Computed values

1. an adlayer of CuCp on Al/Cu-terminated θ-CuAl2(101), 1.41 nm² cell: rev-vdW-DF2 (remark: not checked against measurements; at best metastable in rev-vdW-DF2; lies above a mixture of thinner and denser layers in rev-vdW-DF2) mean formation energy per adsorbate at 2.1 per nm², against Cu(s), CH₄(g) and H₂(g) 5.31 eV
2. CHC adlayer on Al-terminated tetragonal D0₂₃ ZrAl₃(110), surface cell area 1.47 nm²: RPBE//rev-vdW-DF2 (remark: not checked against measurements; the surface itself rearranges; may be far too high, as forms that rebuild the surface were set aside) mean reaction energy per adsorbate for forming the adlayer from CH₄(g) and H₂(g), at 12.2 nm⁻² 4.32 eV
3. surface-bound CH₃O on the mixed Co/Si-terminated (110) plane of CoSi₂, surface cell area 1.21 nm²: optB88-vdW//rev-vdW-DF2 (remark: not checked against measurements; the surface itself rearranges; at best metastable in rev-vdW-DF2; may be far too high, as forms that rebuild the surface were set aside) mean energy of formation per adspecies at a surface density of 13.2 nm⁻², relative to CH₄(g), H₂O(g) and H₂(g) 0.76 eV
4. an adlayer of acac on Ir(100), 1.86 nm² cell, acac: acetylacetonate: r2SCAN+rVV10//rev-vdW-DF2 (remark: not checked against measurements; at best metastable in rev-vdW-DF2; lies above a mixture of thinner and denser layers in rev-vdW-DF2) mean energy of formation per adspecies at a surface density of 3.8 nm⁻², relative to CH₄(g), H₂O(g) and H₂(g) 4.95 eV
5. an adlayer of N(CH3)2 on Al/Cu-terminated η2-CuAl(001) (axes b < c < a), 1.23 nm² cell: optB88-vdW//rev-vdW-DF2 (remark: not checked against measurements; the surface itself rearranges) mean energy of formation per adspecies at a surface density of 2.4 nm⁻², relative to CH₄(g), NH₃(g) and H₂(g) 0.61 eV, mean energy of formation per adspecies at a surface density of 3.2 nm⁻², relative to CH₄(g), NH₃(g) and H₂(g) 0.70 eV, mean energy of formation per adspecies at a surface density of 4.1 nm⁻², relative to CH₄(g), NH₃(g) and H₂(g) 0.81 eV, mean energy of formation per adspecies at a surface density of 4.9 nm⁻², relative to CH₄(g), NH₃(g) and H₂(g) 0.91 eV
6. CH₃O adlayer on Al-terminated Ni₂Al₃(101̄1), surface cell area 1.21 nm²: r2SCAN+rVV10//rev-vdW-DF2 (remark: not checked against measurements) mean energy of formation per adspecies at a surface density of 0.8 nm⁻², relative to CH₄(g), H₂O(g) and H₂(g) -0.79 eV, mean energy of formation per adspecies at a surface density of 2.5 nm⁻², relative to CH₄(g), H₂O(g) and H₂(g) -0.68 eV, mean energy of formation per adspecies at a surface density of 4.1 nm⁻², relative to CH₄(g), H₂O(g) and H₂(g) -0.59 eV, mean energy of formation per adspecies at a surface density of 5.8 nm⁻², relative to CH₄(g), H₂O(g) and H₂(g) -0.53 eV
7. an adlayer of atomic Cl on Rh(100), 1.16 nm² cell: optB88-vdW//rev-vdW-DF2 average formation energy per adsorbed species at 0.9 per square nanometre, relative to Cl₂ in the gas phase -2.39 eV, average formation energy per adsorbed species at 3.4 per square nanometre, relative to Cl₂ in the gas phase -2.35 eV, average formation energy per adsorbed species at 5.2 per square nanometre, relative to Cl₂ in the gas phase -2.26 eV, average formation energy per adsorbed species at 6.9 per square nanometre, relative to Cl₂ in the gas phase -2.17 eV, average formation energy per adsorbed species at 7.7 per square nanometre, relative to Cl₂ in the gas phase -2.05 eV, average formation energy per adsorbed species at 8.6 per square nanometre, relative to Cl₂ in the gas phase -1.94 eV
8. Cp/Ti₅Si₃(0001) (Si/Ti-terminated), surface cell area 1.44 nm²: optB88-vdW//rev-vdW-DF2 (remark: not checked against measurements; the program warned about an electronic state) mean reaction energy per adsorbate for forming the adlayer from CH₄(g) and H₂(g), at 0.7 nm⁻² 3.76 eV, mean reaction energy per adsorbate for forming the adlayer from CH₄(g) and H₂(g), at 1.4 nm⁻² 3.78 eV